Calculated properties

pseudomorphic Mo/Os(0001), 2 atomic layers by r2SCAN+rVV10 → work function 5.11 eV, shortest distance between the first layer and substrate Os atoms 2.73 Å, QTAIM (Bader) charge per atom of the first layer 0.33 e, absolute Hirshfeld spin moment per atom of the top layer 0.00 μ_B, ε$_d$ − E$_F$ (top layer) 0.05 eV
initially bare Ir(111), after adsorbing 11.8 N per nm², 0.76 nm² cell by r2SCAN+rVV10 (remark: this method missed its lab check on level shifts) → work function 6.73 eV, ΔWF vs. unmodified surface 1.08 eV
bare Al(100), 1.27 nm² cell by r2SCAN+rVV10 → work function 4.42 eV
pseudomorphic Al film on the bare Ti-terminated TiN(111) surface, 2 atomic layers by r2SCAN+rVV10 (remark: the slab's magnetism may be an artefact) → work function 4.43 eV, shortest distance between the first layer and substrate Ti atoms 2.81 Å, QTAIM (Bader) charge per atom of the first layer -0.45 e, absolute Hirshfeld spin moment per atom of the top layer 0.00 μ_B
NH$_2$/CoSi$_2$(110), Co/Si-terminated surface, lateral cell area: 1.21 nm² by rev-vdW-DF2 (remark: the surface itself rearranges; at best metastable in rev-vdW-DF2; a forced packing, past saturation) → Φ(θ = 14.8 nm⁻²) 2.46 eV, average net Bader charge on each adsorbate at 14.8 nm^-2 -0.71 e
NO/Ru(10$\bar{1}$1), lateral cell area: 0.93 nm² by rev-vdW-DF2 → Φ(θ = 11.9 nm⁻²) 6.55 eV, average net Bader charge on each adsorbate at 11.9 nm^-2 -0.41 e, Φ(θ = 13.0 nm⁻²) 6.50 eV, average net Bader charge on each adsorbate at 13.0 nm^-2 -0.40 e, Φ(θ = 15.1 nm⁻²) 6.42 eV, average net Bader charge on each adsorbate at 15.1 nm^-2 -0.40 e
CHC adlayer on the Mo/N-terminated β-Mo$_2$N(001) surface, lateral cell area: 1.08 nm² by rev-vdW-DF2 → Φ(θ = 5.6 nm⁻²) 4.12 eV, average net Bader charge on each adsorbate at 5.6 nm^-2 -1.25 e, Φ(θ = 6.5 nm⁻²) 4.28 eV, average net Bader charge on each adsorbate at 6.5 nm^-2 -1.16 e, Φ(θ = 7.4 nm⁻²) 4.26 eV, average net Bader charge on each adsorbate at 7.4 nm^-2 -0.98 e
bare tungsten(110), inhibitor layer of isopropanol (bound by iPrOH → C3H7O* + ½ H2), inhibitor coverage 0.7 nm⁻² (molecules), 1.48 nm² cell by r2SCAN+rVV10 → work function 4.32 eV
atomic I overlayer on the mixed Sc/Si termination of ScSi(010) (axis convention c < a < b), lateral cell area: 1.16 nm² by rev-vdW-DF2 (remark: the program warned about an electronic state) → Φ(θ = 6.0 nm⁻²) 5.29 eV, average net Bader charge on each adsorbate at 6.0 nm^-2 -0.56 e, Φ(θ = 6.9 nm⁻²) 5.34 eV, average net Bader charge on each adsorbate at 6.9 nm^-2 -0.54 e
pseudomorphic Cu on Al(110), 1 monolayer by r2SCAN+rVV10 → work function 4.56 eV, shortest distance between the first layer and substrate Al atoms 2.40 Å, absolute Hirshfeld spin moment per atom of the top layer 0.00 μ_B, ε$_d$ − E$_F$ (top layer) -3.22 eV
Cp-covered Co/Si-terminated CoSi(100), lateral cell area: 1.56 nm² by rev-vdW-DF2 (remark: lies above a mixture of thinner and denser layers in rev-vdW-DF2) → Φ(θ = 3.2 nm⁻²) 4.23 eV, average net Bader charge on each adsorbate at 3.2 nm^-2 -0.61 e
S-covered Cu(111) at a coverage of 18.2 S atoms/nm², starting from the clean surface, A = 0.66 nm² per surface cell by RPBE//r2SCAN+rVV10 (remark: a rebuilt layer, which a real surface needn't reach; r2SCAN+rVV10 missed its lab check on level shifts) → work function 5.39 eV, ΔWF vs. unmodified surface 0.73 eV
CH$_3$C adsorbate layer on Si-terminated IrSi(011), indexed with b < a < c, lateral cell area: 1.57 nm² by rev-vdW-DF2 → Φ(θ = 0.6 nm⁻²) 4.54 eV, average net Bader charge on each adsorbate at 0.6 nm^-2 -0.10 e, Φ(θ = 2.5 nm⁻²) 4.41 eV, average net Bader charge on each adsorbate at 2.5 nm^-2 -0.86 e
bare platinum(111), inhibitor layer of butanethiol (bound by BuSH → C4H9S* + ½ H2), inhibitor coverage 0.6 nm⁻² (molecules), 1.67 nm² cell by r2SCAN+rVV10 → work function 5.21 eV
clean (100) surface of TiN, full inhibitor layer of dichlorodimethylsilane (bound by SiMe2Cl2 → SiC2H6Cl* + Cl*), inhibitor coverage 1.7 nm⁻² (molecules), 1.78 nm² cell by r2SCAN+rVV10 (remark: its electronic state is in doubt) → work function 3.69 eV
an adlayer of atomic I on Rh(111), 1.01 nm² cell by rev-vdW-DF2 → Φ(θ = 7.0 nm⁻²) 4.82 eV, average net Bader charge on each adsorbate at 7.0 nm^-2 -0.08 e, Φ(θ = 7.9 nm⁻²) 4.99 eV, average net Bader charge on each adsorbate at 7.9 nm^-2 -0.05 e, Φ(θ = 8.9 nm⁻²) 4.61 eV, average net Bader charge on each adsorbate at 8.9 nm^-2 -0.06 e